The band of the bend of OH bonded to Si (the higher in wavenumber of 2 such; one mode per cell) at the reacting site before the step O-H* + O-MoO2Cl* → (O)2MoO2* + HCl (earlier: MoO2Cl2 binds at O-H and loses Cl as HCl) on Si(100)-2×1 saturated with one OH and one H per dimer (OH groups aligned on one side of the row) (1.2 nm² cell) was studied in rev-vdW-DF2, where its ω_harm equals 965 cm-1.

the reaction Ni(CO)4* → Ni(CO)3* + CO* on Ni-terminated δ-Ni2Si(100) (axes b < a < c) precovered with 7.6 H per nm² (1.05 nm² cell) was studied in r2SCAN+rVV10//rev-vdW-DF2 (remark: the same calculation in rev-vdW-DF2 missed its lab check on clean surfaces' barriers; the layer rearranges into a higher form than its reference, and a lower one may exist; an adsorbed state may be short-lived; it may split as it lands; the barrier may be too high, as the path starts above the reactants' lowest state), where its activation barrier relative to the adsorbed reactant equals 0.45 eV.

The complex formed by a N-for-O substitution and a Ga-for-Si substitution in quartz (silicon(IV) oxide) in P3221 (in its lowest form at each charge) was studied in DD-r2SCAN (remark: the supercell may bias an open shell's anisotropy; not checked against measurements), where its lowest principal value of the elastic dipole tensor for q = -1, EF = E_VBM (positive = expansive) equals 0.8 eV, its elastic dipole tensor, middle principal component, q = -1, EF at VBM, positive if the defect expands the lattice equals 1.6 eV and its highest principal component of the elastic dipole tensor, P_max (charge state -1, Fermi level at the valence band maximum, positive for expansion of the host) equals 6.1 eV.

Ga on Al's site next to interstitial O in alpha-Al2O3 in R-3c (charge +1, spin 1/2, about C1 symmetry, nucleus: Ga with 5 O at 1.82 to 2.07 Å, part of the defect, 2.5 Å from the atom with the most spin) was studied in DD-PBE0 on HSE06 geometries (remark: the isotropic part lacks core polarization), where its A_iso(⁶⁹Ga) equals -9.84 MHz and its ⁶⁹Ga anisotropic hyperfine parameter b (A∥ = a + 2b) equals -0.73 MHz.

a regular Si-Si bond near the interface of SiO2 on Si(001) (model 2) (1.9 Å into the Si from interface 1, total charge +1, reaction: Si-H-Si → Si-Si + H on a nearby anion) was studied in HSE06 + transition-state theory with a kT/h prefactor (remark: one path at one site in one model; the products have a lower arrangement; not checked against measurements), where its base-10 logarithm of the reverse rate constant (s⁻¹) including zero-point energy at 125 °C equals 6.5 and its base-10 logarithm of the reverse rate constant (s⁻¹) including zero-point energy at 400 °C equals 9.4.

A Zn atom (bonded to 4 O; 3.98 Å from the defect) at an O vacancy holding one H (charge -1; as H on metal; the missing O was bonded to 2 In, 1 Ga and 1 Zn; nearest metals Zn at 2.0 Å, Ga at 2.1 Å, In at 2.3 Å, In at 2.5 Å and In at 3.2 Å) in amorphous oxide with a metal composition of In:Ga:Zn = 3:1:1 was studied in DFT (r2SCAN) (remark: such values missed their lab check; a learned potential made the glass; it may ionize in a larger cell; metals trap two of the electrons, and in HSE06 such forms are almost never as stable as charge +1), where its ⁶⁷Zn NQCC (C_Q) equals 8.2 MHz and its EFG asymmetry parameter η equals 0.24.

Mo(PF3)* → Mo* + PF3* on the Si-terminated (110) surface of Mo5Si3 was studied in harmonic transition-state theory on RPBE//rev-vdW-DF2, where its base-10 logarithm of the per-site reverse rate constant in s⁻¹ at 300 °C and unit coverages equals 4.9.

Within ωB97M-V/SMD//B3LYP-D4, the third transition state in the aqueous cleavage of the Si-O bond of SiF3-OHf(OH)3 (a cluster model of a silicate of Hf) by OH⁻ (3 further explicit waters, etchant at 1 mol/L, associative path; at this point: Si-O forms and H transfer) is found to have a Si-O WBO (bond to leaving group) of 0.55, an IAO-derived charge of the silicon center of 2.00 e, an IAO charge on the leaving O of -0.84 e and a Wiberg index for the partially formed Si-O bond of 0.05.

An In atom (neighbours O at 2.03, 2.06, 2.12 and 2.14 Å; nearest metal Zn at 3.16 Å) in amorphous InZnO_x (In/Zn = 2/1) (defect-free, quenched sample 5) was studied in HSE06 ΔSCF on r2SCAN geometries (remark: not checked against measurements; a learned potential made the glass), where its EB(In 3d) − ⟨EB(In 3d, defect-free film)⟩ equals 0.61 eV.

Within DFT (r2SCAN), an N vacancy near the interface of Si3N4 on Si(111) (4.5 Å into the amorphous Si3N4 from interface 1, at a site bonded to 3 Si) (remark: one site in one model; one charge is only metastable; the same calculation in HSE06 missed its lab check) is found to have a thermodynamic transition level ε(+1/-1) relative to the Si valence band maximum of -0.22 eV and a thermodynamic transition level ε(0/-1) relative to the Si valence band maximum of -0.68 eV.

Within r2SCAN ΔSCF, C on O's site next to Nb on Zr's site in monoclinic ZrO2 in P21/c (charge +3, on the O site with 3 Zr at 2.05 to 2.16 Å, atom: O with 1 C at 1.49 Å, 1 Nb at 2.13 Å and 2 Zr at 2.36 to 2.51 Å, 1.5 Å from the defect) (remark: such values missed their lab check) is found to have an O 1s BE shift referenced to the same crystallographic site in the pristine host of 2.21 eV, an O 1s core-level binding energy shift relative to the average over O sites in the perfect crystal of 1.99 eV, an O 1s initial-state CLS vs. the equivalent site in defect-free bulk of 2.25 eV and a final-state term of the O 1s CLS (referenced to the equivalent site in the defect-free bulk) of -0.04 eV.

The etch step *In + *OH + HF(g) + H2O(g) → *In-F + H2O(g) + H2O(g) (HF turning OH into H2O, with H2O as the proton's relay) on hydroxylated bixbyite In2O3(111), with 3.4 bridging OH per nm² (1.78 nm² cell) was studied in HSE06-D3(BJ)//r2SCAN+rVV10, where its computed Eg of the thin slab before reaction, surface states included equals 2.70 eV, its energy of the highest occupied state of the initial slab, referenced to vacuum equals -6.47 eV, its lowest unoccupied level of the slab relative to the vacuum level before reaction equals -3.77 eV, its computed E_LUMO − E_HOMO of the reacted thin slab (surface states counted, any gas product removed) equals 2.70 eV, its slab HOMO energy vs. vacuum after reaction, with any gas-phase product removed equals -6.69 eV and its lowest unoccupied orbital energy ε_LUMO of the slab relative to E_vac (post-step, any volatile product removed) equals -4.00 eV.

The complex formed by a H interstitial and a B-on-N antisite defect in hexagonal boron nitride (at the measured lattice, charge +1) was studied in DFT (r2SCAN), where its mean Bader charge on 2 B atoms at 3.7 Å from the defect centre equals 2.22 e.

Within r2SCAN on HSE06 geometries, the complex formed by a La-for-Zr substitution and a La-for-Zr substitution in zircon (ZrSiO4) (charge +2, spin 2, about C2 symmetry, nucleus: O with 1 Si at 1.66 Å, 1 Zr at 2.15 Å and 1 La at 2.73 Å, 5.14 Å from the atom with the most spin, mean of 2 alike) (remark: the defect's images may have set the spin's place; in a test radical the isotropic part was over 25% off the all-electron value) is found to have an isotropic hyperfine parameter a for ¹⁷O of -19.6 MHz and an anisotropic part b of the ¹⁷O hyperfine interaction (A∥ = a_iso + 2b) of -17.5 MHz.

Within DFT (r2SCAN), interstitial Ir (Ir_i) diffusion in trinickel silicide in Pm-3m is found to have a net Bader charge of the Ir atom in the transition state of -1.42 e, an Ir magnetic moment at the saddle point of 0 μ_B, a V_rel (saddle point) of 28.0 Å³, a nearest iridium-nickel distance at the transition state of 2.21 Å and a nearest iridium-silicon distance at the transition state of 2.24 Å.

RuH2(PF3)4 + CH3 → RuH(PF3)4 + CH4 (abstraction, gas phase) was studied in ωB97M-V//ωB97X-D3(BJ) (remark: this method missed its lab check on transition metals' reaction enthalpies), where its heat of reaction ΔH at 298 K equals -113.5 kJ/mol, its free enthalpy of reaction ΔrG at 100 °C and 1 bar equals -111.6 kJ/mol, its free enthalpy of reaction ΔrG at 200 °C and 1 bar equals -110.7 kJ/mol, its free enthalpy of reaction ΔrG at 300 °C and 1 bar equals -109.6 kJ/mol and its free enthalpy of reaction ΔrG at 400 °C and 1 bar equals -108.3 kJ/mol.

Within HISS, a regular Si-Si bond with added H and OH near the interface of SiO2 on Si0.5Ge0.5(001) strained to Si (1.6 Å into the Si0.5Ge0.5 from interface 1) (remark: one site in one model; one charge is only metastable; a lower structure may be missing; its depth differs with its charge; the same calculation in HSE06 missed its lab check) is found to have a (+2/0) charge transition level above the VBM of Si0.5Ge0.5 of -0.44 eV.

Zn on Al's site next to a vacancy of N in wurtzite AlN in P63mc (charge +1, spin 1/2, about Cs symmetry, nucleus: Al with 3 N at 1.84 to 1.85 Å, with the most spin, mean of 2 alike) was studied in hybrid DFT (HSE06) (remark: the isotropic part lacks core polarization), where its a_iso(²⁷Al) equals 71.3 MHz and its axial part b of the aluminum-27 hyperfine interaction (A∥ = A_iso + 2b) equals 13.9 MHz.

Within HSE06 on r2SCAN geometries, AlSb (space group F-43m) doped with Be to 1.1×10²¹ cm⁻³ (6.25% substitution of Al) (periodic array of neutral dopants, at the undoped r2SCAN+rVV10 lattice, no spin-orbit coupling) (remark: not checked against measurements) is found to have a depth of the Fermi level below the VBM of 0.280 eV and an εc − εF of 1.966 eV.

Within BEEF-vdW on rev-vdW-DF2 geometries, an ordered monolayer of the alcohol C10H5F17O (R-OH → RO* + H*, R = 1H,1H,2H,2H-perfluorodecyl, H* on a surface anion) on bare tetragonal SrTiO3(001), SrO-ended (2.2 molecules per nm², 2 per cell) (remark: not checked against measurements) is found to have an average reaction energy per adsorbate (uncoated surface and gas as reference, negative = favourable) of -2.03 eV.

IrF6 adsorbed on Si-terminated IrSi(011) (axes b < a < c) precovered with 7.6 CH3 per nm² (1.57 nm² cell) was studied in rev-vdW-DF2 (remark: the layer rearranges into a higher form than its reference, and a lower one may exist), where its minimum adsorbate–surface F–Si distance equals 1.71 Å and its max. Ir-F bond length (adsorbate) equals 2.23 Å.

O_i point defect near the interface of a-HfO2 on a-Al2O3 (1.9 Å into the amorphous Al2O3 from interface 1, bonded to 1 Al + 2 Hf at charge +2, bonded to 2 Al + 1 Hf at charge -2) was studied in HISS (remark: one site in one model; a metastable level in HSE06; the defect moves or rebonds away from this site; its depth differs with its charge; the same calculation in HSE06 missed its lab check), where its (0/-1) charge transition level above the VBM of amorphous HfO2 equals 3.74 eV.

The bound F–vacancy pair, with the vacancy on the V site, in vanadium(IV) carbide in Fm-3m (F next to 5 V and 10 C, host C displaced off the lattice sites) was studied in DFT (r2SCAN) (remark: run without spin, though r2SCAN would give the crystal moments), where its minimum F-V distance equals 2.21 Å, its minimum F-C distance equals 2.65 Å, its d(F–V_C) with the vacancy at the nearest ideal C site equals 0.08 Å and its off-centre distance of F from the nearest V vacancy site equals 2.2 Å.

Within r2SCAN with semicore states, an O atom (bonded to 2 In and 2 Ga at 1.90 to 2.28 Å) in amorphous InGaO_x (In/Ga = 2/1) (defect-free, quenched sample 8) (remark: such values missed their lab check; a learned potential made the glass) is found to have a ¹⁷O quadrupole coupling constant (C_Q) of -3.61 MHz.